Simulation summary

With optB88-vdW, we obtain for antiperovskite Sr$_{3}$SnO a G$_{H}$ of 39.43 GPa, a Hill-averaged Young's modulus of 93.49 GPa, an elastic stiffness c11 of 98.80 GPa, an elastic stiffness c12 of 24.89 GPa, an elastic stiffness c44 of 41.18 GPa and a ν$_{H}$ of 0.185.
Calculations on Ti4VCN4 in R3m with GFN1-xTB (tight binding) yield a G$_{H}$ of 108.4 GPa, a Hill-averaged Young's modulus of 282.4 GPa, an elastic stiffness c11 of 400.8 GPa, an elastic stiffness c12 of 193.1 GPa, an elastic stiffness c13 of 151.3 GPa and an elastic stiffness c33 of 363.1 GPa.